HSE06 predicts that ordered Ba₀.₅Sr₀.₅CuO₄ [P1] has a ΔE_f of -1.1 eV atom⁻¹.

PBEsol+SOC gives LiGdO₂(100) [Pnma] (11.3 Å slab) a maximum site-projected spin moment of 6.732 μB and a largest absolute orbital contribution to an atom's magnetic moment of 0.021 μB.

HSE06 predicts that a neutral Te-on-Cd antisite (next to 1 Se and 3 Te) in Mg2Cd2Se3Te [R3m] (32-atom cell, from the pure elements) (remark: doubtful: it includes the strain energy of another functional's geometry) has an E_f of 2.7 eV.

vdW-DF3-opt1 predicts that a neutral vacant germanium site (site 4 of 4) in ordered Ge₀.₆Si₀.₄ [I4̄m2] (Ge-rich environment, 30 atoms per supercell) (remark: doubtful: it includes the strain energy of another functional's geometry) has an E_f of 3.4 eV.

PET-OMat-S (machine-learned potential) predicts that Rh₃Pt [P4/mmm] has a ΔE_f of 0.0 eV atom⁻¹.

HSE06 gives a substitutional tellurium impurity at the selenium site in La₅CSe₄ [I4] (site fraction 1/12) a substitutional energy of 1.0 eV.

HISS gives Co₃Al₂Si(110) [P4/mmm] (3.9 Å slab) (remark: doubtful: the result may owe much to the strain of another method's geometry) an E_vac − E_F of 4.4 eV.

r²SCAN gives a substitutional rhodium impurity at the zinc site in ZnTe (zinc telluride) [P6₄22] (site fraction 1/12) a net spin magnetic moment per cell of 1 μB and a maximum site-projected spin moment of 0.665 μB.

OFR2 predicts that Rb₂OsO₄ [I4̄2m] has a cell volume per atom of 24 Å³ per atom.

PBEsol gives a (100) film of LaTi₂Ga₄ (about 14 Å thick, orientation given in the ordered crystal's axes, with aluminum in place of the outermost gallium) an E_vac − E_F of 4.3 eV.

r²SCAN gives K3Ag5F8 [Amm2] a cell volume per atom of 16 Å³ per atom.

AM05 gives a neutral H interstitial in Ir2Ga [P2/m] (24-atom cell, Ga-rich) (remark: doubtful: it includes the strain energy of another functional's geometry) an E_f of 0.4 eV.

r2SCAN+rVV10 predicts that a sheet of HfSn₂S₄Se₂ [C2/m] (2 layers thick) has a directionally averaged hole effective mass (harmonic mean) of 0.254 mₑ.

HISS+SOC predicts that Y₃CoTe [P2₁/m] has a theoretical bandgap of 0.0 eV.

r²SCAN gives Cd₂HgSSe₂(100) [Cmc2₁] (12.8 Å slab) a theoretical bandgap of 1.4 eV.

rSCAN predicts that a substitutional gallium impurity at the silicon site in Mg₂SiO₄ (magnesium orthosilicate) [P3̄m1] (site fraction 1/6) (remark: doubtful: it includes the strain energy of another functional's geometry) has a substitutional energy of 5.9 eV.